AgAuTe4 (P2/c) / AM05 (remark: the same as without the splitting, since it is a metal in AM05) / highest zone-center phonon frequency with LO-TO splitting 170 cm⁻¹
V2AlC MAX phase (P63/mmc) / r2SCAN-L (remark: the same as without the splitting, since it is a metal in r²SCAN-L) / highest zone-center phonon frequency with LO-TO splitting 688 cm⁻¹
calomel (mercury monochloride) / DFT (r2SCAN) / highest zone-center phonon frequency with LO-TO splitting 282 cm⁻¹
frankdicksonite (barium difluoride) / r2SCANh / highest zone-center phonon frequency with LO-TO splitting 344 cm⁻¹ / zone-center LO phonon frequency 344 cm⁻¹; vs measured: zone-centre LO phonon 326 cm⁻¹ (infrared absorption)
cubic SrTiO3 (Pm-3m) / r2SCAN+D4 / highest zone-center phonon frequency with LO-TO splitting 779 cm⁻¹
CInTi2 (#194) / r2SCAN+rVV10 (remark: the same as without the splitting, since it is a metal in r²SCAN+rVV10) / highest zone-center phonon frequency with LO-TO splitting 639 cm⁻¹
zero-dimensional perovskite tetracesium lead hexabromide / r2SCAN+D3 / highest zone-center phonon frequency with LO-TO splitting 129 cm⁻¹
Ru2Si2U (#139) / r2SCAN+D3 (remark: the same as without the splitting, since it is a metal in r²SCAN+D3) / highest zone-center phonon frequency with LO-TO splitting 432 cm⁻¹
corundum-type Mg4Ta2O9 (P-3c1) / r2SCAN0 / highest zone-center phonon frequency with LO-TO splitting 849 cm⁻¹
K3SbS4 (potassium tetrathioantimonate) (#36) / r2SCAN0 / highest zone-center phonon frequency with LO-TO splitting 408 cm⁻¹
α-molybdic anhydride (#62) / r2SCANh / highest zone-center phonon frequency with LO-TO splitting 1089 cm⁻¹
honeycomb sodium iridate / hybrid DFT (HSE06) / highest zone-center phonon frequency with LO-TO splitting 623 cm⁻¹
rocksalt sodium fluoride (#225) / HSE06+D3 / highest zone-center phonon frequency with LO-TO splitting 436 cm⁻¹ / zone-center LO phonon frequency 436 cm⁻¹; vs measured: zone-centre LO phonon 427 cm⁻¹ (rock-salt, far-IR reflectance)
FePS3 (C2/m) / RPBE / highest zone-center phonon frequency with LO-TO splitting 560 cm⁻¹
HgCr2S4 (mercury thiochromite) (#227) / HSEsol / highest zone-center phonon frequency with LO-TO splitting 398 cm⁻¹
perovskite potassium trifluorocuprate(II) (#140) / BLYP / highest zone-center phonon frequency with LO-TO splitting 475 cm⁻¹
diamond cubic elemental silicon (#227) / rVV10 (remark: the same as without the splitting, since it has no polar mode) / highest zone-center phonon frequency with LO-TO splitting 498 cm⁻¹; vs measured: zone-centre LO phonon 508 cm⁻¹ (diamond, 290 K)
K4Nb6O17 (Pna21) / DFT (PBE) / highest zone-center phonon frequency with LO-TO splitting 900 cm⁻¹
BiTeI (bismuth tellurium iodide) (#156) / r2SCAN0 / highest zone-center phonon frequency with LO-TO splitting 159 cm⁻¹
pyrophanite (manganese metatitanate) / r2SCAN+D3 (remark: D3 may have made this false; with HSE06's ε∞) / highest zone-center phonon frequency with LO-TO splitting 771 cm⁻¹
pyrope garnet Al2Mg3O12Si3 / BLYP / highest zone-center phonon frequency with LO-TO splitting 1007 cm⁻¹
tetragonal neodymium orthovanadate / r2SCAN0 / highest zone-center phonon frequency with LO-TO splitting 1000 cm⁻¹
α-caesium chloride / r2SCANh / highest zone-center phonon frequency with LO-TO splitting 158 cm⁻¹ / zone-center LO phonon frequency 158 cm⁻¹; vs measured: zone-centre LO phonon 165 cm⁻¹ (CsCl type, infrared reflectivity oscillator fit)
spinel zinc thiochromite (#227) / DFT (r2SCAN) (remark: with HSE06's ε∞) / highest zone-center phonon frequency with LO-TO splitting 394 cm⁻¹